r2SCAN on r2SCAN+rVV10 geometries run on (0001) face of ruthenium with 25% of its hcp hollows filled by oxygen in a 2×2 superstructure, surface Ru atom (bonded to 2 H and 9 Ru, and to Si of the adsorbate; 1.1 Å below the adsorbate-free surface's top heavy atom) beside reacted SiH3(NiPr2) (split into C6H14NSi (on O and Ru) and 3 × H (on Ru)), coverage 0.99 × 10¹⁴ cm⁻² (remark: other products may be lower) finished: Bader atomic charge q(Ru) in the electronic ground state = -0.12 e, atoms-in-molecules (AIM) charge on Ru with the core vacancy present and its charge counted = -0.41 e
r2SCAN on r2SCAN+rVV10 geometries run on clean RuAl(110), surface Ru atom (bonded to 6 Al and 4 Ru, and to Hf of the adsorbate; 0.1 Å below the adsorbate-free surface's top heavy atom) beside reacted HfCl4 (split into Cl3Hf (on Al and Ru) and Cl (on Al and Ru)), coverage 1.00 × 10¹⁴ cm⁻² (remark: other products may be lower) finished: Bader atomic charge q(Ru) in the electronic ground state = -2.18 e, atoms-in-molecules (AIM) charge on Ru with the core vacancy present and its charge counted = -2.02 e